Computed values

La₂Rh₃AuGa₄ (P4̄m2), neutral antisite Au on the La sublattice, supercell size: 30 atoms; HSE06; density of states N(E) averaged over approximately EF ± 0.4 eV 0.508 states/eV per atom
Cs₂TlSb (P2₁/m), In atom occupying a Tl lattice site, with 12.5% indium; PBEsol; theoretical maximum bandgap in the neighbourhood of the Fermi energy 0.308 eV; theoretical highest occupied to lowest unoccupied eigenvalue gap 0.308 eV
Hf₆SnC (R3̄); MS0; density of states N(E) averaged over approximately EF ± 0.2 eV 0.656 states/eV per atom
CsHSe (R3m); PBEsol (remark: without LO-TO splitting); highest optical phonon frequency at Γ 2286 cm^-1
MoSn₅ (I4/mcm), (100) surface, t_film = 7.1 Å; PBEsol; work function Φ 4.38 eV
MgZnSe₂ (Cm), neutral interstitial O, supercell size: 24 atoms; r2SCAN; maximum displacement of a host atom from its unrelaxed position 1.183 angstrom
Ru₄CoAl₅ (P4/mmm); LDA (remark: doubtful: it includes the strain energy of another functional's geometry); enthalpy of formation -0.63 eV per atom
SrLa2Ag (P4mm), Ba substituting for Sr, 1 in 8; LDA; density of states N(E) averaged over approximately EF ± 0.4 eV 1.250 states/eV per atom
SrMgZn, (001) slab, thickness: approx. 8 Å, indexing: ordered cell, substitution: Eu for outermost Sr; LDA; density of states N(E) averaged over approximately EF ± 0.2 eV 1.162 states/eV per atom; spin polarisation of the electronic states near the Fermi level 35.91 %; max. atomic spin moment ms 6.836 μB
InAl₅N₄P₂ (Cm); PBEsol; unit-cell edge length a 12.77 angstrom; lattice parameter b 3.373 angstrom; lattice parameter c 8.162 angstrom
InCrO2 (R-3m); r2SCAN+rVV10; theoretical highest occupied to lowest unoccupied eigenvalue gap 0.000 eV
Y₂AgSe (Cmcm), (001) surface, t_film = 8.3 Å; LDA; density of states N(E) averaged over approximately EF ± 0.2 eV 0.753 states/eV per atom